Q: What does PBEsol on HSE06 geometries give for Mn on Ga's site next to a vacancy of Ga in wurtzite GaN (P63mc) (charge +2, spin 5/2, about Cs symmetry, nucleus: Ga with 4 N at 1.93 to 1.94 Å, 4.53 Å from the atom with the most spin, mean of 2 alike) (remark: a state with opposed spins is lower; the ground state is unsure; not a gapped ground state in this method)?
A: The C$_{Q}$(⁶⁹Ga) is 8.33 MHz and the Voronoi spin population of the atom is 0.000 electrons.